Computed values

* monoclinic HfO2 in P21/c, Ba on Hf's site next to F on O's site, charge -1, on the O site with 3 Hf at 2.04 to 2.14 Å, atom: Ba with 6 O at 2.36 to 2.60 Å and 1 F at 2.42 Å, part of the defect: r2SCAN meta-GGA Bader charge of Ba (ground state) 1.58 e